Compound, Space group, Case, Method, Remark, CQ(⁴⁷Ti) [MHz], Atomic spin population (Voronoi partitioning) [electrons]
tetragonal STO, I4/mcm, "aluminum-for-titanium substitution paired with a fluorine-for-oxygen substitution, charge +1, spin 1/2, on the O site with 4 Sr and 2 Ti at a mean 2.49 Å, about C1 symmetry, nucleus: Ti with 6 O at 1.85 to 2.18 Å, 2.18 Å from the atom with the most spin", r2SCAN on HSE06 geometries, some of the distortion may be the host's own, 20.2, -0.010